Task: estimate the rev-vdW-DF2 result for a 5-atom Ir cluster on bare β-Si₃N₄(0001) (without surface reaction) (remark: the same calculation in r2SCAN+rVV10 missed its lab check; the surface is metastable, as it has a lower form; the flat form isn't level).
Answer: energy of the heaped or upright form less the flat-lying form 0.14 eV

Task: estimate the DFT-PBEsol result for a freestanding nanowire (growth direction [100], diameter 1.74 nm) of Co-Al compound CoAl (Pm3̄m, No. 221) (60-atom Al₃₀Co₃₀ repeat unit, axial transport at 300 K) (remark: not checked against measurements; the k-mesh may miscount a channel).
Answer: ballistic conductance Gb with EF shifted by -0.2 eV 22.3 G₀, ballistic conductance Gb with EF shifted by -0.1 eV 18.9 G₀, ballistic conductance Gb with EF shifted by +0.1 eV 18.0 G₀ and ballistic conductance Gb with EF shifted by +0.2 eV 18.3 G₀

Task: estimate the r2SCAN+rVV10 result for the reaction Cl* + H* → HCl(g) (recombinative desorption) at neighbouring atoms of two dimers in one row (Si-Cl and Si-H) on otherwise H-covered Si0.5Ge0.5(001)-2×1, strained to the lattice of Si (−2.0%) (2.36 nm² cell) (remark: one random arrangement of the alloy).
Answer: ΔZPE of reaction (to separated products) -0.08 eV

Q: What does DFT-r2SCAN give for Cl substituting for Al at the coincidence interface of NiAl(110) with bcc Ta(110) (substituting on the most compressed Al site, one solute atom per 0.70 nm², matched at 2:3 surface cells, rotated by 0°, Ta strained by 0.1% and 0.1%) (remark: not checked against measurements; an idealized interface, with no sites tried inside the Ta)?
A: The energy change on moving the solute from a substitutional site in bulk NiAl to the segregation site is -0.10 eV.

Q: What does DFT-HSE06 give for a silver-for-gallium substitution in InGaZnO₄ (indium gallium zinc oxide) (P2/m, No. 10) (Ga and Zn ordered in rows, charge -1, spin 1/2, about Cs symmetry, nucleus: Ga with 5 O at 1.90 to 1.97 Å, 3.08 Å from the atom with the most spin) (remark: the isotropic part lacks core polarization)?
A: The gallium-69 hyperfine parameter along the principal axis of weakest coupling is -29.8 MHz, the middle principal value of A(⁶⁹Ga) by magnitude is -31.0 MHz and the largest-magnitude principal value of the ⁶⁹Ga hyperfine tensor is -31.2 MHz.

Task: estimate the B3LYP-D4/C-PCM result for Ge(SiH₃)(OH)₂-H in aqueous solution (dash indicates the target bond, before onset of attack).
Answer: Ge-H bond distance (bond to the leaving group) 1.540 Å

Task: estimate the DFT-HSE06 result for vanadium at a substitutional site in Si-I (charge 0, spin 1/2, about D2d symmetry, nucleus: Si with 4 Si at 2.35 to 2.36 Å, 3.88 Å from the atom with the most spin, mean of 8 alike) (remark: the ground state is unsure; sensitive to the k-mesh; the isotropic part lacks core polarization).
Answer: ²⁹Si Fermi contact term -12.4 MHz and anisotropic ²⁹Si hyperfine constant b (A∥ = a + 2b) 0.23 MHz

Task: estimate the DFT-r2SCAN result for tetragonal (P42/nmc) Hf0.5Zr0.5O2 with P on 12.5% of the cation sites and compensating vacancies on 3.12% of the cation sites (stress-free, one quasi-random Zr14Hf13P4O64 cell) (remark: not checked against measurements; the tetragonal cell is distorted, and is tetragonal only on average).
Answer: shortest pseudocubic lattice parameter 5.038 Å, intermediate-length cell edge in the pseudocubic setting 5.039 Å and largest pseudocubic lattice parameter 5.311 Å